Calculated properties

We ran rev-vdW-DF2 on Zr(NEtMe)4 adsorbed on bare Ru(0001) (intact molecule, surface coverage 0.63 nm^-2) and found that its shortest Zr_ads–Ru_surf bond distance is 2.85 Å.